Calculated properties

[B2GP-PLYP-D3(BJ)//ωB97X-D3(BJ)] gas-phase dissociative electron attachment e⁻ + Cu(hfac)(vtms) → Cu(vtms)⁻ (as loosely held pieces) + hfac, hfac: hexafluoroacetylacetonato, vtms: vinyltrimethylsilane (remark: not checked against measurements): thermodynamic threshold energy at 0 K = 4.59 eV
[r²SCAN] interstitial La atom in amorphous hydrogenated silicon nitride, a-SiN:H, containing 20 at.% H, charge state +2, averaged over the lowest-energy site in each cell (remark: this method missed its lab check; the glass is a bond-switching model; charge or spin leaves the guest in some cells; the guest binds to a flaw of the glass in some cells): nearest-neighbor distance of La = 2.39 angstrom
[optB88-vdW//r2SCAN+rVV10] clean (0001) facet of Ru, reaction Ru(tmm)(CO)3 → Ru(tmm)(CO)2* + CO* (Ru(tmm)(CO)3 = tricarbonyl(trimethylenemethane)ruthenium) at a full inhibitor layer of butylamine (bound by BuNH2 → C4H10N* + ½ H2; 2.5 per nm²), less one molecule per cell,, simulation cell cross-section 1.57 nm² (remark: not checked against measurements): ΔETS (vs. separated reactants) = -3.18 eV, Ea from the adsorbed state = 0.07 eV, ΔETS = ETS(with inhibitor) − ETS(without inhibitor), best site on each surface = -0.03 eV, energy change of reaction from isolated reactants to adsorbed products = -3.45 eV
[ωB97M-V/SMD//B3LYP-D4 with no outer waters] [MoO2(H3SiO4)2(H2O)2] in water, distorted octahedral, singlet, ligand bound by 2 O, protonated at O ×6; ligand, in any protonation state: silicate: energy of the highest occupied molecular orbital = -10.994 eV, LUMO energy (may be a diffuse state) = 0.097 eV, solvation free energy (continuum model) = -205.8 kJ mol⁻¹, dipole moment = 21.54 D
[PBEsol ΔSCF on HSE06 geometries] Ge(001) with an overlayer of SiO2, Ge atom (bonded to 1 O at 1.78 Å and 3 Ge at 2.42 to 2.50 Å; 0.9 Å into the Ge from the interface) in a stack (remark: atoms' shifts narrowly missed their lab check; one small model of the interface): Ge 2p XPS peak shift towards higher binding energy from the average position inside the elemental germanium = 0.33 eV, Ge 2p binding-energy shift in the initial-state approximation, referenced to the mean line inside the germanium = 0.03 eV, Ge 2p binding-energy shift due to final-state effects (reference: average line inside the germanium) = 0.30 eV
[harmonic transition-state theory on rev-vdW-DF2] surface reaction CH2CH(ads) + O(ads) → CH2C(ads) + OH(ads) on Ir(111) (remark: this method missed its lab check on barriers): log10 of the forward rate coefficient in s⁻¹ per surface site at 200 °C, for unit coverages of the reactants = 1.5, log10 of the forward rate coefficient in s⁻¹ per surface site at 300 °C, for unit coverages of the reactants = 3.6, log10 of the forward rate coefficient in s⁻¹ per surface site at 400 °C, for unit coverages of the reactants = 5.1, log10 of the backward rate constant in site⁻¹ s⁻¹ at 300 °C and unit coverages = 1.7
[r²SCAN] amorphous In-Ga-Zn-O (In:Ga:Zn = 2:3:1), O atom (bonded to 1 In and 2 Ga; 3.52 Å from the defect) at an O vacancy holding two H (charge +2; as one H on metal and a hydroxyl; the missing O was bonded to 1 In and 2 Ga; nearest metals Ga at 2.0 Å, In at 2.0 Å, Ga at 2.5 Å, Zn at 3.5 Å and Ga at 3.5 Å) (remark: not checked against measurements; a learned potential made the glass; without the cell's charged background, about 0.2 eV higher per unit of positive charge; with the core hole its sign may differ): initial-state O 1s binding energy relative to the average for oxygen in the defect-free film = -0.04 eV, initial-state chemical shift of the O 1s XPS binding energy from the same atom's defect-free value = 0.13 eV
[transition-state theory on HSE06-D3(BJ)//r2SCAN+rVV10] amorphous SiO2 with 4.1 OH/nm², reaction Al(iBu)3 → AlC8H18* + C4H9* (Al(iBu)3 = triisobutylaluminium), A = 1.45 nm², P = 10 Pa (remark: r2SCAN+rVV10 missed its lab check on sticking probabilities; one patch of a glass that a learned potential made; the slab has a lower form; with estimated vibrations): log10 k_fwd (k_fwd in s⁻¹, adsorbed reactant) at 250 °C = 0.3